- amorphous HfO2 with 6.7 OH per nm², reaction [C6H6O3P]* + HfCl4 → Cl* + [C6H6O3P]HfCl3* at a full inhibitor layer of phenylphosphonic acid (bound by PhPO3H2 + OH* → PC6H5O3* + H* + H2O; 3.3 per nm²), 1.19 nm² cell, gas at 10 Pa: transition-state theory on optB88-vdW//r²SCAN+rVV10 (remark: not checked against measurements; from a constrained structure, not a true saddle; in the adsorbed product the ligand only bridges to the surface; one patch of a glass that a learned potential made; the top may be a constrained point on the way into the layer; the top of the way in, as none of the reaction's own was located; with estimated vibrations) log10 of the backward rate constant (s⁻¹) at 250 °C 5.1
- bare Cu(111) slab, reaction Ru(EtCp)2 → C14H17Ru* + H* (by C-H scission; Ru(EtCp)2 = bis(ethylcyclopentadienyl)ruthenium) at a full inhibitor layer of p-toluidine (bound by toluidine → C7H8N* + ½ H2; 4.0 per nm²), less one molecule per cell,, surface cell area 1.48 nm²: optB88-vdW//r²SCAN+rVV10 (remark: not checked against measurements; the inhibitors move aside, over an unknown barrier) adsorbed-product state energy with respect to the isolated reactants -0.38 eV